First-principles data

Be3Cu in C2/m, no. 12, neutral Be vacancy (V_Be) (site 1 of 3), 24-site supercell, μ_Cu at the Cu-rich limit | PET-OMat-S (machine-learned potential) | defect formation enthalpy ΔH_f: 0.71 eV
V3RuCo2Si3 in Imm2, (100) surface, 5.8 Å film | PBEsol | work function Φ: 4.51 eV
AgLiMg2 in Fm-3m, no. 225, (110) facet, 9.4 Å thick | WC | calculated band-gap energy: 0.00 eV
Cd2Mg3Te6Zn in Cm, no. 8 | HSE06@PBE | calculated band-gap energy: 2.09 eV